Q: What does GGA-PBEsol give for the band of the rock of CH3 bonded to N (the 2nd highest in wavenumber of 4 such; one mode per cell) at the reacting site after the step Hf-O-H* + SiH(NMe2)3 → Hf-O-SiH(NMe2)2* + HNMe2 (earlier: HfCl4 binds at O-H and loses Cl as HCl, then H2O replaces the grafted group's Cl with OH, releasing HCl (three times)) on (101) surface of α-cristobalite SiO<sub>2</sub> with 4.9 Q³ silanols/nm² (1.6 nm² cell) (remark: not checked against measurements; the product may have lower forms; rough, from few k-points)?
A: The IR intensity per cell summed over both in-plane directions is 12 km/mol.